Computed values

## In-Ga-Zn oxide (amorphous, 3:1:1 metal atomic ratio), O atom (bonded to 2 In and 1 Ga; 2.71 Å from the defect) at an O vacancy holding one H (charge -1; as H on metal; the missing O was bonded to 3 In and 1 Zn; nearest metals In at 2.0 Å, Zn at 2.2 Å, In at 2.3 Å, In at 2.3 Å and Ga at 3.0 Å)
r2SCAN results
remark: such values missed their lab check; a learned potential made the glass; it may ionize in a larger cell; metals trap two of the electrons, and in HSE06 such forms are almost never as stable as charge +1; includes a lasting rearrangement of the glass
quadrupole coupling C_Q of ¹⁷O: 4.65 MHz
field-gradient asymmetry η: 0.18

## In-Zn-O in the amorphous phase (In:Zn at. ratio 1:2), In atom (neighbours O at 2.11, 2.11, 2.18, 2.18, 2.19 and 2.27 Å; nearest metal Zn at 3.10 Å), pristine structure from quench run 3
LAK ΔSCF on r²SCAN geometries results
remark: not checked against measurements; a learned potential made the glass
core-level In 3d binding-energy shift (relative to its element's mean in the defect-free film): -0.50 eV

## In-Ga-Zn oxide (amorphous, 1:1:2 metal atomic ratio), O atom (of a hydroxyl; neighbours Ga at 1.87 Å (which has 4 O), In at 2.16 Å (5 O); H at 1.006 Å; 1.01 Å from the defect) at interstitial H (charge +1; as a hydroxyl; nearest metals Ga at 2.5 Å, Zn at 2.6 Å, Ga at 2.7 Å, In at 2.7 Å and In at 2.8 Å)
HSE06 ΔSCF on r²SCAN geometries results
remark: a learned potential made the glass; includes a lasting rearrangement of the glass; without the cell's charged background, about 0.2 eV higher per unit of positive charge
core-level O 1s binding-energy shift (relative to its element's mean in the defect-free film): 1.26 eV

## Al(iPr-amd)Cl$_2$ on the Al-terminated Ni$_2$Al$_3$(10$\bar{1}$1) surface, iPr-amd: N,N'-diisopropylacetamidinate
RPBE//rev-vdW-DF2 results
remark: the same calculation in rev-vdW-DF2 missed its lab check; some starts fell apart, so it may be short-lived
adsorption energy (negative if bound): 0.53 eV
formation energy (against Al(s), CH4(g), NH3(g), HCl(g) and H2(g)): 5.49 eV

## α-cristobalite SiO$_2$(101) with OSiMe3 and OH coverages of 2.4 and 2.4 nm⁻², F atom (in C4F6; bonded to C; F-C 1.31 Å; one of 3 alike) of reacted hexafluorobutadiene (turned into C5H3F6 (with CH3 from the slab, on Si)), areal coverage of 0.61 per square nanometer
HSE06 ΔSCF on r²SCAN+rVV10 geometries results
remark: not checked against measurements; one of several forms of this termination; other products may be lower
core-level F 1s binding-energy shift (relative to F bonded to C in gaseous C4F6, a mean over 6 such atoms): -1.38 eV

## reaction Co(tmeda)Cl2* + Si(CH3)3* → Co(tmeda)Cl* + SiCl(CH3)3* on Co(0001), tmeda: tetramethylethylenediamine
harmonic transition-state theory on r²SCAN+rVV10//rev-vdW-DF2 results
remark: the same calculation in rev-vdW-DF2 missed its lab check on barriers; a bond is so stretched that an adsorbate may be little more than its pieces; the barrier may be far too high, as the path may not begin at the reactant's lowest pose; the path may not begin at the reactant's pose; only an estimate, as no saddle converged
log10 of the forward rate constant in s⁻¹ (200 °C, per site at unit coverages): -11.6
log10 of the forward rate constant in s⁻¹ (300 °C, per site at unit coverages): -7.2
log10 of the forward rate constant in s⁻¹ (400 °C, per site at unit coverages): -4.2

## In-Ga-Zn oxide (amorphous, 1:4:1 metal atomic ratio), Ga atom (neighbours O at 1.85, 1.86, 1.89 and 1.93 Å; nearest metal Ga at 2.87 Å; 2.38 Å from the defect) at interstitial H (charge +1; as a hydroxyl; nearest metals Ga at 2.4 Å, Ga at 2.6 Å, In at 2.6 Å, Zn at 2.8 Å and In at 3.3 Å)
HSE06 on r²SCAN geometries results
remark: such values missed their lab check; a learned potential made the glass; includes a lasting rearrangement of the glass; the sign means little, as η is near 1
quadrupole coupling C_Q of ⁷¹Ga: 18.4 MHz
field-gradient asymmetry η: 0.90

## gaseous Co(SiCl3), name: (trichlorosilyl)cobalt
binary-encounter-Bethe (BEB) theory on G0W0 levels//ωB97X-D3(BJ) results
remark: not checked against measurements
total electron-impact ionization cross section at 10 eV: 0.190 Å²
total electron-impact ionization cross section at 12 eV: 0.980 Å²
total electron-impact ionization cross section at 15 eV: 3.64 Å²
total electron-impact ionization cross section at 20 eV: 7.96 Å²
total electron-impact ionization cross section at 30 eV: 13.4 Å²
total electron-impact ionization cross section at 50 eV: 17.6 Å²

## In-Ga-O in the amorphous phase (In:Ga at. ratio 2:1), Ga atom (neighbours O at 1.89, 1.89, 1.90 and 2.16 Å; H at 1.69 Å; nearest metal Ga at 3.09 Å; 1.69 Å from the defect) at interstitial H (charge -1; as H on metal; nearest metals Ga at 1.7 Å, In at 2.2 Å, In at 2.8 Å, Ga at 2.9 Å and Ga at 3.1 Å)
HSE06 ΔSCF on r²SCAN geometries results
remark: not checked against measurements; a learned potential made the glass; the structure isn't a minimum in HSE06; usually not the lowest form at this charge; without the cell's charged background, about 0.2 eV higher per unit of positive charge
core-level Ga 2p binding-energy shift (relative to its element's mean in the defect-free film): -0.37 eV

## amorphous InGaZnO$_4$ surface with an OH density of 6.9 nm⁻², reaction O-Hf(C5H5)(NMe2)2* + H2O → O-Hf(C5H5)(NMe2)(OH)* + HNMe2 (co-reactant's ligand exchange; following O-H* + HfCp(NMe2)3 → O-Hf(C5H5)(NMe2)2* + HNMe2; the grafted Hf is bonded to two O of the surface), 1.16 nm² surface cell
transition-state theory on r²SCAN+rVV10 results
remark: this method missed its lab check on barriers; a higher saddle may lie on the way; a lower path may exist; one patch of a glass that a learned potential made; the products lie above the transition state; the saddle may be that of another motion
log10 of the rate of crossing the barrier in s⁻¹ (from the gas at 1 Torr, per free site, 200 °C): 5.1
log10 of the rate of crossing the barrier in s⁻¹ (from the gas at 1 Torr, per free site, 300 °C): 4.8
log10 of the rate of crossing the barrier in s⁻¹ (from the gas at 1 Torr, per free site, 400 °C): 4.6
log10 of the rate constant of crossing the barrier in s⁻¹ (from the adsorbed state, 100 °C): 4.2
log10 of the rate constant of crossing the barrier in s⁻¹ (from the adsorbed state, 200 °C): 6.3
log10 of the rate constant of crossing the barrier in s⁻¹ (from the adsorbed state, 300 °C): 7.6

## Si(100)-(2×1), with one H on each dimer atom, band of the bend of CH bonded to two C (the 7th highest in wavenumber of 9 such; one mode per cell) at the reacting site after the step Si-H* + SiPh(OMe)3 → Si-SiPh(OMe)2* + MeOH, 1.2 nm² cell
r²SCAN+rVV10 results
remark: the product may have lower forms
harmonic wavenumber: 871 cm-1
harmonic wavenumber with D in place of H: 678 cm-1

## 4H-SiC [P63mc], Ti on Si's site next to interstitial C, 4H polytype, charge -1, Cs symmetry
HSE06 at r²SCAN's lattice results
bond length C-C (at the defect): 1.381 Å